Simulation summary

crystal & symmetry & case & functional & remark & result \\
\hline
Fe2 Pb1 S4 & I4/m & - & SevenNet-l3i5 (machine-learned potential) & doubtful: it relaxed to a cell whose proportions differ from the given one's by over 8% & volume per atom 20.6 A^3/atom \\
Be1 Mg3 S4 & R$\bar{3}$m & - & r2SCAN & without LO-TO splitting & ω$_{max}$(Γ) 467 1/cm \\
Al1 Na1 Se2 & R$\bar{3}$m & - & PBEsol+D3 & - & K$_{0}$ 54 GPa \\
Pb3 S2 Se1 & C2/c & -2.4% (001) biaxial strain, out-of-plane dimension fixed & PBEsol & - & minimum optical phonon frequency ω$_{min}$ at the Γ point (imaginary modes negative) 49.94 1/cm \\
AlBNP & P3m1 & -2% uniaxial strain along [1-100] & r2SCAN & - & cell length a 3.114 Å; lattice parameter c 5.316 Å; ρ$_{calc}$ 3.042 g cm⁻³; mean nearest-neighbour distance 1.762 Å; minimum distance from N to its nearest neighbors 1.607 Å; longest N–X distance (X = first-shell neighbor) 1.607 Å \\
L10 AuCu & P4/mmm & - & HSEsol & without LO-TO splitting & ω$_{max}$(Γ) 200 1/cm \\
Br1 Ga1 & Cmcm & - & r2SCAN+D3(BJ) & doubtful: it relaxed to a cell whose proportions differ from the given one's by over 8% & volume per atom 29.5 A^3/atom \\
As3 In4 P1 & Cm & - & r2SCAN+rVV10 & - & formation energy per atom -0.35 eV/atom \\